Computed values

formula	symmetry	case	method	result
V5Mo	P-3m1	neutral molybdenum vacancy, supercell of 36 atoms	LDA	density of electronic states g(E) within roughly 0.4 eV on either side of the Fermi level 1.446 states/eV per atom
Mo3RuC2N2	P-3m1	-	PBEsol	density of electronic states g(E) within roughly 0.4 eV on either side of the Fermi level 0.562 states/eV per atom
Pt3Cu2	P4/m	(110) surface, 17.2 Å film	rev-vdW-DF2	work function φ 5.1 eV
Pt2ZnGe2	-	thin film exposing the (11-20) face, ca. 9 Å thick, in the ordered crystal's own setting, outermost Pt sites occupied by Ag	HSE06	work function φ 4.3 eV
NbSi	P2_13	neutral silicon vacancy, supercell of 32 atoms	r2SCAN	average displacement of first-nearest-neighbor atoms away from the defect site -0.016 Å; largest host-atom relaxation distance 0.091 Å
In5GaP3As3	Pmm2	neutral indium vacancy (site 4 of 5), 24-atom simulation cell, with respect to the elemental phases	PBEsol	E_form 3.2 eV
MgZn2O3	Pm	neutral O vacancy (site 2 of 6), 24-atom cell, from the pure elements	r2SCAN+D3(BJ)	E_form 4.7 eV
CoPdNi2	I-4m2	-	PBEsol+SOC	total magnetic moment per atom 0.8 μB/atom